| compound | system | functional | remark | result |
|---|---|---|---|---|
| O vacancy near the nitrided SiO2/4H-SiC interface (polar faces) | Si-face 4H-SiC(0001) with nitrided SiO2, site bonded to 2 Si in the amorphous SiO2, 5.5 Å from interface 1 | hybrid DFT (HSE06) | one site in one model; this method missed its lab check | isotropic Si-29 hyperfine coupling constant of the atom with the largest spin density, charge state +1 -1113.5 MHz |
| vacant Si site near the SiO2/Si(001) interface (structural model 3) | 3.3 Å into the Si from interface 2, at a site bonded to 4 Si | hybrid DFT (HSE06) | one site in one model; this method missed its lab check | isotropic Si-29 hyperfine coupling constant of the atom with the largest spin density, charge state -1 -340.7 MHz |
| Si dangling bond (backed by three Si) near the interface of HfO2/nitrided SiO2 on Si(001) | 0.5 Å deep in Si, interface 4, bottom Si(001)/SiO2 interface | hybrid DFT (HSE06) | one site in one model; this method missed its lab check | isotropic Si-29 hyperfine coupling constant of the atom with the largest spin density, charge state 0 -260.3 MHz |
| interstitial H in the Si4O5N2/Si(001) interface region | 0.5 Å on the Si side of interface 2, coordinated by 1 N at charge +1 and by 1 Si at charge -1 | hybrid DFT (HSE06) | one site in one model; this method missed its lab check | isotropic Si-29 hyperfine coupling constant of the atom with the largest spin density, charge state 0 -297.7 MHz |
| O vacancy near the interface of a SiO2 layer on the polar faces of GaN | SiO2/GaN interface #2 (N-polar, (000-1)), 1.4 Å on the amorphous SiO2 side, bonded to 2 Si | hybrid DFT (HSE06) | one site in one model; this method missed its lab check | isotropic Si-29 hyperfine coupling constant of the atom with the largest spin density, charge state +1 -628.4 MHz |
| H interstitial at the interface of coherently strained Si0.75Ge0.25 on Si(001) | d = 4.1 Å into Si from interface 1, 2-fold Si coordination for q = +1, 1-fold for q = -1 | hybrid DFT (HSE06) | one site in one model; this method missed its lab check | isotropic Si-29 hyperfine coupling constant of the atom with the largest spin density, charge state 0 -110.5 MHz |
| V_O near the interfaces of a ZrO2/SiO2 bilayer on Si(001) | Si(001)/a-SiO2 interface 1, upper Si face, 2.2 Å inside the SiO2, site with 2 nearest-neighbor Si | hybrid DFT (HSE06) | one site in one model; this method missed its lab check | isotropic Si-29 hyperfine coupling constant of the atom with the largest spin density, charge state +1 -1262.5 MHz |